Simulation summary

With r2SCAN, we obtain for the (0001) surface plane of V2AlB5 [No. 166] a surface energy of 1.1 J/m².
With r²SCAN+rVV10, we obtain for Rb2PoI6 [No. 225] a formation energy per atom of -0.9 eV/atom.
Experimentally, YAlO3 (perovskite, Pnma) has a density of 5.37 g/cm³ (single crystal). With r²SCAN+rVV10, we obtain for YAlO3 [No. 167] a theoretical density of 5.43 g cm⁻³, an energy above the convex hull of competing phases of 24 meV per atom and an energy of cohesion of 7.00 eV/atom.
With r2SCAN, we obtain for Si: silicon with 2 C, 1 N and 1 H added, and 1 Si removed, structure 0039e0 an energy difference ΔE with respect to the starting configuration of -4.45 eV.
With r²SCAN+D4, we obtain for BSe [No. 166] a barrier height for layer gliding of 1.52 meV/Å² and a sliding barrier ΔE_slide (larger value if there are two inequivalent gaps) of 1.52 meV/Å².
Calculations on K5Na(IO3)6 [No. 1] with r2SCAN yield a self-trapped hole (STH) binding energy of 0.33 eV and a hole polaron level above the VBM of 1.12 eV.
With VASP (PBEsol), we obtain for ZnTe (dopant: Li, doping density: 10^15.87/cm³, growth: 1000 °C at anion share 0.45) (remark: in holes, at the solubility limit) a log10 of the doping limit per cubic centimeter of 19.98.
Calculations on Y4Pd4H [Cm] (no spin) with r2SCAN yield a formation energy per atom of -0.9 eV/atom.
Calculations on ThW2O8 [No. 82] with rev-vdW-DF2 yield a calculated direct band gap of 3.83 eV.
Calculations on LiTaN2 [No. 141] with HSE06 yield a calculated direct band gap of 1.15 eV.
Calculations on Ti/MgS(2 ML)/GaP(110) with our DFT code (LDA) yield an electron barrier Φe of 1.78 eV, a midgap state density (log10) of 13.05 per eV and cm², a work of separation per unit area of 1.53 J/m² and a Schottky pinning parameter S of 0.26.
Calculations on a H interstitial defect in Ca4Bi2Te [No. 122] with r²SCAN+rVV10, against HSE06's band edges yield a defect donor level below the conduction band edge of 1.53 eV, a Hi acceptor level above the VBM of 0.17 eV and a distance of the deepest charge transition level from the closer band edge of 0.17 eV.
With VASP (PBEsol, Makov-Payne), we obtain for threefold-coordinated oxygen vacancy in HfO2 at Δμ(O) = −3 eV a structural relaxation energy associated with the first electron of 1.08 eV, an effective correlation energy U of 0.479 eV and a binding energy E_bind of 0.000 eV.
With our DFT code (PBEsol), we obtain for Al2O3: α-Al2O3 with 1 Hf and 1 Mg added, and 3 Al removed, in charge state −1, structure 62f9b3 an energy difference ΔE with respect to the starting configuration of 1.06 eV.
With r²SCAN+rVV10, we obtain for the (0001) surface plane of MgSnI4 [No. 162] an electron affinity Eea calculated with a semilocal XC functional of 3.31 eV and a VBM depth below vacuum (semi-local functional) of 5.83 eV.
Calculations on Mg2Ni2Al [I4/mmm] with r2SCAN yield a theoretical density of 4.40 g cm⁻³, an energy of cohesion of 3.60 eV/atom and a DOS at EF of 0.478 per eV per atom.
Calculations on LaBS3 [Pna21] with r2SCAN yield a formation energy per atom of -1.6 eV/atom.
With r²SCAN+rVV10, we obtain for the (110) surface of cubic BaSnO3 [Pm-3m] a surface energy of 1.7 J/m².
With PBE, we obtain for the (211) surface plane of LuPt [No. 221] a workfunction of 3.4 eV.
Calculations on the (114) surface plane of La3Au4Ge4 [No. 71] with RPBE yield an adsorption energy of OH calculated with the RPBE functional of -1.03 eV, an adsorption energy of CO calculated with the RPBE functional of -0.50 eV and a difference in adsorption energies ΔΔE_ads(OH − CO) at the RPBE level of -0.52 eV.
With r2SCAN, we obtain for Pd9Tl2Pb [No. 107] an average volume per atom of 17 Å³ per atom.
Calculations on CsPt2Si [No. 166] with PBE yield a magnetic moment of 0.0 μB per atom.
Experiment gives ThN (Fm-3m) a work function of 3.1 eV. Calculations on the (210) surface plane of rock-salt ThN with r²SCAN+rVV10 yield a workfunction of 2.7 eV.
Calculations on ScAl3O6 [No. 148] with r2SCAN yield a formation energy per atom of -3.4 eV/atom.
With r2SCAN, we obtain for Gd3Pt [No. 62] a formation energy per atom of -0.7 eV/atom.
Calculations on the Os(0001) surface at a temperature of 100 °C and a pressure of 100 Pa with VASP (RPBE) (remark: counted from water less hydrogen) yield an energy of oxygen in the adsorbed state of 0.07 eV.
With VASP (PBEsol), we obtain for SnS (dopant: Na, doping density: 10^17.6/cm³, growth: 295 °C at anion share 1) a log₁₀(p/cm⁻³) of 18.92 and a dopant supersaturation of -0.450 eV.
With HSE (25% exact exchange, 33% in cubic BN) defect energies in mass action, we obtain for BAs grown in a hydrogen ambient (10^−3 bar, 900 °C, anion share 0) with Be at a doping level of 10^18.5 cm⁻³ and given a post-growth anneal at 575 °C (remark: in holes, at the solubility limit) a log10 of the doping limit per cubic centimeter of 19.08.
Calculations on ScGeSbO6 [No. 102] with r2SCAN yield a magnetic moment of 0.0 μB per atom.
Calculations on InAs (ε = +1.7%) with VASP (HSE06, coarse mesh) yield a spontaneous radiative recombination coefficient B of 0.427 10⁻¹⁰ cm³/s, a log₁₀ of the direct h-h-e Auger–Meitner coefficient Cp of -26.24 cm⁶/s and a height of the lowest X or L valley of 1.20 eV.
With HSE (33% exact exchange) defect energies in mass action, we obtain for ZnSe (dopant: Li, doping density: 10^18.3/cm³, growth: 850 °C at anion share 1) (remark: in holes, at the solubility limit) a log10 of the doping limit per cubic centimeter of 18.15.
With HSE06, we obtain for NaBaP7 [No. 11] a calculated direct band gap of 2.40 eV.